rhombohedral Yb<sub>9</sub>Si<sub>14</sub>Ge (space group R3) by DFT (PBEsol) → D(E) averaged from about 0.4 eV below to about 0.4 eV above E<sub>F</sub> 3.124 states/eV per atom
monoclinic Sc<sub>5</sub>Te<sub>8</sub> (space group C2/m), neutral Te-site vacancy (site 2 of 3), periodic cell with 26 atoms by r2SCAN meta-GGA → mean outward displacement of first-shell atoms from the defect site 0.302 angstrom, largest displacement of a host atom 0.347 angstrom